DFT results

formula; symmetry; case; theory; remark; energy relative to the unstrained cell [meV/atom]
ZrCd2; I4/mmm; (001) in-plane biaxial strain of -3%; DFT-PBEsol; doubtful; 12.41